Calculated properties

With r2SCAN+rVV10, we obtain for the band of the bend of OH bonded to Si (mixed with the Si-O stretch of OH bonded to Si; 2 modes per cell) at the reacting site before the step O-SiMe3* + GaMe3 → O-GaMe2* + SiMe4 (earlier: SiMe3(NMe2) binds at O-H and loses NMe2 as HNMe2) on α-cristobalite SiO2(101) surface with 4.9 single silanol groups per nm² (A_cell = 1.6 nm²) (remark: not checked against measurements) an infrared intensity (per cell, field normal to the surface) of 240 km/mol.

With GGA-PBEsol, we obtain for the band of the bend of CH bonded to two C and Si (mixed with the bend of CH bonded to two C; C-C stretch of CH bonded to two C; the highest in wavenumber of 3 such; one mode per cell) at the reacting site after the step Si-H* + CoCp2 → Si-C5H5* + CoH(C5H5) on Si(100)-(2×1) with the dangling bond of each dimer atom saturated by H (A_cell = 1.2 nm²) (remark: not checked against measurements; the product may have lower forms; rough, from few k-points) an infrared intensity (per cell, summed over both in-plane directions) of 13 km/mol.

Calculations on the band of the bend of NH bonded to Hf and Si (one mode per cell) at the reacting site after the step N-H* + Hf(NMe2)4 → N-Hf(NMe2)3* + HNMe2 on amorphous Si3N4 with 4.3 NH2 and 4.3 NH per nm² (1.2 nm² cell) with r2SCAN+rVV10 (remark: not checked against measurements; one small patch, and a learned potential made the glass; the product may have lower forms) yield an infrared intensity (per cell, field normal to the surface) of 35 km/mol.

With r2SCAN+rVV10, we obtain for the band of the O-H stretch of hydrogen-bonded OH bonded to two Zn (mixed with the O-H stretch of hydrogen-bonded OH bonded to In and Zn; one mode per cell) at the reacting site before the step O-H* + O-SiH2(NEt2)* → (O)2SiH2* + HNEt2 (earlier: SiH2(NEt2)2 binds at O-H and loses NEt2 as HNEt2) on amorphous InGaZnO4 with a surface OH density of 6.9 nm⁻² (A_cell = 1.2 nm²) (remark: not checked against measurements; one small patch, and a learned potential made the glass) an infrared intensity (per cell, field normal to the surface) of 22 km/mol.